r2SCAN with spin–orbit coupling gives ordered Hg0.5Cd0.5Te (P-4m2, tetragonal) (remark: The undoped crystal's own electrons and holes change the coefficient by 10 μV/K or more up to 10¹⁸ per cm³ at 300 K, up to 10¹⁹ at 600 K and up to 10¹⁹ at 900 K, and the second set's often at heavier doping and lower temperature too. Those values, of which some even have their sign reversed, hang on the gap, and on giving electrons and holes the same relaxation time. r2SCAN usually makes a gap too narrow. HSE06 gives these bands a gap of 0.45 eV) an intrinsic Seebeck coefficient at 300 K with DOS scattering of -105 μV K⁻¹, an intrinsic Seebeck coefficient at 600 K with DOS scattering of -50 μV K⁻¹ and an intrinsic Seebeck coefficient at 900 K with DOS scattering of -39 μV K⁻¹.
DFT-PBEsol predicts that monoclinic Cr3Se4 has a λep (minority spin) of 0.26 and a minority-spin transport electron-phonon coupling constant of 0.28.
DFT-r2SCAN gives RhBaF6 (R-3, rhombohedral) a total magnetic moment per atom of 0.12 μB per atom.
r2SCAN+U predicts that InVP2O8 (C2/m, monoclinic) (at 600 K) has a size of cubic forces relative to harmonic forces in per cent for classical thermal motion of 18, a percentage contribution of four-phonon processes to the scattering of heat-carrying phonons of 9 and a percentage of κ_lat carried by phonon coherences of 9.
DFT-HSE06 gives Sn2CaBa3O6 (P-3m1, trigonal) an ion-clamped dielectric constant of 4.33, an index of refraction of 2.08, a birefringence of 0.052, a normal-incidence reflectance below the band gap of 0.123 and an electronic polarizability volume of 28.8 Å³ per formula unit.
DFT-r2SCAN gives LiSiB6 (Cmce) a static dielectric constant ε0 of 11.0.
DFT-r2SCAN gives GeSi2S6 (C2/c, monoclinic) a u_rms(S) along a at 298 K of 0.119 Å, a root-mean-square displacement of sulfur atoms along b at 298 K of 0.124 Å and a u_rms of S along c at 298 K of 0.116 Å.
r2SCAN+rVV10 gives Al(OH)2Cl·2H2O (C2/c, monoclinic) a cV(298 K) of 1.21 J/(g K).